First-principles data

Within r2SCAN+rVV10, the reaction O-H* + Sn(iPr)(NMe2)3 → O-Sn(iPr)(NMe2)2* + HNMe2 (first ligand exchange) on hydroxylated rutile SnO2(110), with 4.7 terminal OH and 4.7 bridging OH per nm² (1.29 nm² cell) (remark: sensitive to the slab's thickness) is found to have a H-N distance at the transition state (a bond that the reaction forms) of 1.59 Å, a Sn-O distance at the transition state (a bond that the reaction forms) of 3.48 Å, a O-H distance at the transition state (a bond that the reaction breaks) of 1.04 Å, a Sn-N distance at the transition state (a bond that the reaction breaks) of 2.10 Å and a lower bound on the transition state's imaginary frequency of 755 cm-1.
The reaction N-Ta(NMe2)4* + N2H4 → N-Ta(NMe2)3(NHNH2)* + HNMe2 (co-reactant's ligand exchange; following N-H* + Ta(NMe2)5 → N-Ta(NMe2)4* + HNMe2; the grafted Ta is bonded to one NH of the surface) on NH2/NH-terminated β-Si3N4(0001) (6.0 and 6.0 nm⁻², respectively) (lateral cell size 1.50 nm²) was studied in r2SCAN+rVV10, where its H-N distance at the transition state (a bond that the reaction forms) equals 1.30 Å, its Ta-N distance at the transition state (a bond that the reaction forms) equals 2.30 Å, its N-H distance at the transition state (a bond that the reaction breaks) equals 1.29 Å, its Ta-N distance at the transition state (a bond that the reaction breaks) equals 2.30 Å and its lower bound on the transition state's imaginary frequency equals 1186 cm-1.
Within r2SCAN+rVV10, the reaction O-Ta(NMe2)4* + H2O → O-Ta(NMe2)3(OH)* + HNMe2 (co-reactant's ligand exchange; following O-H* + Ta(NMe2)5 → O-Ta(NMe2)4* + HNMe2; the grafted Ta is bonded to one O of the surface) on hydroxyl-covered (0001) face of hexagonal La2O3 with an areal density of 10.0 OH nm⁻² (lateral cell area of 1.20 nm²) is found to have a H-N distance at the transition state (a bond that the reaction forms) of 1.35 Å, a Ta-O distance at the transition state (a bond that the reaction forms) of 2.34 Å, a O-H distance at the transition state (a bond that the reaction breaks) of 1.17 Å, a Ta-N distance at the transition state (a bond that the reaction breaks) of 2.29 Å and a lower bound on the transition state's imaginary frequency of 788 cm-1.
The reaction (O)2Zr(C5H5)(NMe2)* + H2O → (O)2Zr(C5H5)(OH)* + HNMe2 (co-reactant's ligand exchange; following O-H* + ZrCp(NMe2)3 → O-Zr(C5H5)(NMe2)2* + HNMe2 and then O-H* + O-Zr(C5H5)(NMe2)2* → (O)2Zr(C5H5)(NMe2)* + HNMe2; the grafted Zr is bonded to two O of the surface) on OH-terminated amorphous SiO2 (4.1 OH nm⁻²) (lateral cell size 1.45 nm²) was studied in r2SCAN+rVV10 (remark: one patch of a glass that a learned potential made; the reference surface relaxed to a lower form), where its H-N distance at the transition state (a bond that the reaction forms) equals 1.43 Å, its Zr-O distance at the transition state (a bond that the reaction forms) equals 2.32 Å, its O-H distance at the transition state (a bond that the reaction breaks) equals 1.11 Å, its Zr-N distance at the transition state (a bond that the reaction breaks) equals 2.20 Å and its lower bound on the transition state's imaginary frequency equals 470 cm-1.
The reaction NH3 → NH2* + H* (dissociative adsorption) on clean Cu(111) (lateral cell area of 0.88 nm²) was studied in r2SCAN+rVV10, where its H-N distance at the transition state (a bond that the reaction breaks) equals 1.57 Å and its lower bound on the transition state's imaginary frequency equals 1294 cm-1.